First-principles data

* 2H-WS2 (P63/mmc), N on S's site next to a vacancy of S, 2H polytype, at the measured lattice, charge -1: DFT (r2SCAN) (remark: such values missed their lab check, which had only other elements) initial-state ΔBE(W 4f) vs. defect-free crystal (single atom at r = 3.4 Å from defect center) -0.55 eV, initial-state ΔBE(W 4f) vs. defect-free crystal (single atom at r = 3.5 Å from defect center) -0.43 eV, mean S 2p BE shift vs. defect-free bulk in the initial-state approximation (2 atoms 4.1 Å from the defect centre, lower-valued of 2 groups at this distance) -0.46 eV, initial-state S 2p core-level binding energy shift relative to the pristine crystal, averaged over 2 atoms at 4.1 Å from the defect center (higher value of 2 inequivalent site types at that distance) -0.38 eV, initial-state ΔBE(S 2p) vs. defect-free crystal (single atom at r = 4.6 Å from defect center) -0.37 eV, initial-state ΔBE(S 2p) vs. defect-free crystal (single atom at r = 4.7 Å from defect center) -0.45 eV